Simulation summary

Compound  Symmetry  Case  Method  Remark  Result
TaW2Mo4  Cm  (010) surface, 4.7 Å film  r2SCAN meta-GGA  -  mean distance to the nearest neighbour 2.539 Å; distance between the film's outermost nuclei 3.053 Å; shortest distance between two atoms 2.435 Å
La8Sb3As2S3  C2/m  -  MS1  -  density of states within about 0.4 eV of the Fermi level 0.361 states/eV per atom; energy of mixing from La8As5S3 and La8Sb5S3 in the R-3m structure 27.51 meV/atom
orthorhombic MgInBr<sub>3</sub> (010) surface  #62  film thickness 7.8 Å  r2SCAN meta-GGA  -  ionization energy 6.41 eV
rhombohedral ordered AlP<sub>0.5</sub>As<sub>0.5</sub> (11-20) surface  #166  film thickness 3.6 Å  DFT (PBEsol)  -  electron affinity 4.42 eV
monoclinic PbCd<sub>2</sub>ZnSe<sub>4</sub> (010) surface  #8  film thickness 8.5 Å  DFT-LDA  -  ionization energy 5.41 eV
MgGa  P-6m2  (11-20) surface, 9.5 Å film  DFT (PBEsol)  -  surface energy 0.75 J/m2
tetragonal ordered CaGa<sub>2</sub>Sn<sub>0.75</sub>Ge<sub>0.25</sub>  #139  -  PET-MAD-S 1.6 (machine-learned potential)  -  formation energy -0.30 eV/atom
Ag2FeGeSe4  Pmn21  neutral Se vacancy (site 3 of 3), 32-atom cell  PBE0  -  computed widest gap near the Fermi level 1.512 eV; computed gap between filled and empty levels 1.512 eV; net spin moment of the cell 0.000 μB; largest spin moment on one atom 3.483 μB
tetragonal ThNAt  #129  -  PET-MAD-S 1.6+D3(BJ) (machine-learned potential)  -  bulk modulus 35 GPa
monoclinic AuAlSeS  #8  -  r2SCAN+SOC  -  energy of mixing from AuAlS2 and AuAlSe2 in the R-3m structure 6.484 meV/atom
orthorhombic TiNb<sub>2</sub>WAl<sub>12</sub>  #35  neutral C in an interstitial position, 48-atom cell, μ<sub>i</sub> = μ<sub>i</sub>(pure element)  LAK  doubtful: it includes the strain energy of another functional's geometry  formation energy 1.77 eV
orthorhombic ZrRuAl  #63  -  HSE06 hybrid DFT  -  computed band gap 0.00 eV
orthorhombic Nb<sub>4</sub>Mo<sub>3</sub>Fe  #47  substitutional W impurity at the Mo site (14-fold site), 1 of 12 replaced  r2SCAN meta-GGA  doubtful  net spin moment of the cell 4.872 μB
monoclinic HfZrTiSe<sub>6</sub>  #8  -  HSE06+D3  -  energy of mixing from Zr2TiSe6 and Hf2TiSe6 in the C2/m structure 0.327 meV/atom
tetragonal Zr<sub>2</sub>Ti<sub>2</sub>BiSb (100) surface  #107  film thickness 4.0 Å  r2SCAN meta-GGA  -  work function 3.63 eV
cubic CaYAgCu  #216  neutral Ca-on-Y antisite defect, 32-atom supercell  HSE12  -  density of states within about 0.4 eV of the Fermi level 0.564 states/eV per atom
cubic ZrNbCo<sub>4</sub>  #216  neutral Nb-site vacancy, 24-atom cell, μ<sub>i</sub> = μ<sub>i</sub>(pure element)  PET-OMat-S (machine-learned potential)  -  formation energy 1.27 eV
Al3BN2P2  P3m1  (11-20) surface, 6.6 Å film  HSE12s  doubtful: this k-mesh is coarse for a metal  ionization energy 5.66 eV
monoclinic ordered Rb<sub>0.5</sub>K<sub>0.5</sub>N<sub>2</sub> (010) surface  #12  film thickness 8.9 Å  HSE06 hybrid DFT  -  work function 1.08 eV
tetragonal spinel GeCu<sub>2</sub>O<sub>4</sub>  -  substitutional Ni impurity at the Cu site, 1 of 8 replaced  DFT-LDA  not the ground state; doubtful: the run may have ended in a false, metastable or unconverged electronic or spin state  net spin moment of the cell 0.000 μB; largest spin moment on one atom 0.000 μB
trigonal SrPtPoO<sub>6</sub>  #149  neutral Ar in an interstitial position, 27-atom supercell  DFT (PBEsol)  doubtful  computed widest gap near the Fermi level 0.965 eV
MoRuNi  -  slab cut parallel to the (010) plane, roughly 8 angstroms thick, using the ordered phase's crystallographic axes  DFT-LDA  -  density of states within about 0.2 eV of the Fermi level 1.134 states/eV per atom
beta-LaYbS<sub>3</sub>  -  substitutional Ca impurity at the La site, 1 of 6 replaced  r2SCAN meta-GGA  doubtful  density of states within about 0.4 eV of the Fermi level 2.731 states/eV per atom
In5Ga3Te4Se4  Cm  sheet, 1 layer  PET-MAD-S 1.6+D3(BJ) (machine-learned potential)  -  cleavage energy 0.32 J/m2